Computed values

amorphous SiO2 with 4.1 OH per nm², band of the C-C stretch of CH bonded to two C (mixed with the bend of CH bonded to two C; skeletal bend at Si bonded to C and three O; the 3rd highest in wavenumber of 4 such; one mode per cell) at the reacting site after the step O-H* + SiPh(OMe)3 → O-SiPh(OMe)2* + MeOH, 1.5 nm² cell; PBEsol (remark: such values missed their lab check in r2SCAN+rVV10; one small patch, and a learned potential made the glass; the product may have lower forms); vibrational frequency in the harmonic approximation: 1284 cm-1
beta-trisilicon tetranitride, (P$_\text{Si}$–Mg$_\text{Si}$) defect complex, charge -1, C1 symmetry, local vibrational mode: the 3rd highest of 4 found about its light atoms, in a phonon gap; PBEsol at r²SCAN's lattice (remark: its lab check passed, but had no case like this; further local modes may be missing); vibrational frequency in the harmonic approximation: 815 cm-1
Si (001) (2×1 phase, H-capped elsewhere), band of the rock of BH2 bonded to two Si (mixed with the twist of BH2 bonded to two Si; one mode per cell) at the reacting site after the step B2H6(g) → BH3* + BH3(g) (at the two atoms of one dimer (bare Si and bare Si)), 2.4 nm² cell; PBEsol (remark: the product may have lower forms); vibrational frequency in the harmonic approximation: 549 cm-1
monoclinic hafnium dioxide in P2$_1$/c, (N$_\text{i}$–Si$_\text{Hf}$) defect complex, charge +2, C1 symmetry, local vibrational mode: the 4th highest of 4, mainly a stretch of O-Si; r2SCAN (remark: its lab check passed, but had no case like this; may lie within the host's longitudinal optical band); vibrational frequency in the harmonic approximation: 829 cm-1
clean α-Al$_2$O$_3$(0001) surface, band of the antisymmetric Si-C stretch of CH3 bonded to Si (mixed with the rock of CH3 bonded to Si; one mode per cell) at the reacting site after the step SiMe3(NMe2) → SiMe3* + NMe2*, 1.4 nm² cell; rev-vdW-DF2 (remark: such values missed their lab check in r2SCAN+rVV10; the product may have lower forms); vibrational frequency in the harmonic approximation: 661 cm-1
pristine Ru(0001), band of the in-plane vibration of H bonded to three Ru (the higher in wavenumber of 2 such; one mode per cell) at the reacting site before the step Me* + H* → CH4 (earlier: CH4 dissociates at a bond to H), 1.0 nm² cell; rev-vdW-DF2 (remark: such values missed their lab check in r2SCAN+rVV10); vibrational frequency in the harmonic approximation: 870 cm-1
4H-carborundum, C$_\text{i}$, 4H polytype, charge -1, Cs symmetry, local vibrational mode: the 2nd highest of 4; r2SCAN; vibrational frequency in the harmonic approximation: 1052 cm-1; harmonic LVM frequency (defect carbon as ¹³C instead of ¹²C): 1019 cm-1